{"formula": "(CH3)2NNH2* → N(CH3)2* + NH2* elementary step on ruthenium (0001) with 0.6 p-cymene molecules per square nanometre", "case": "1.59 nm² cell, cymene: p-cymene", "xc": "rev-vdW-DF2", "breaking N–N bond length in the transition state [Å]": 1.90, "magnitude of the imaginary frequency at the transition state in the rigid-slab approximation [cm⁻¹]": 366, "net charge on the adsorbate at the saddle point (Bader partitioning) [e]": -0.12, "change in forward activation energy on including zero-point energy [eV]": -0.10}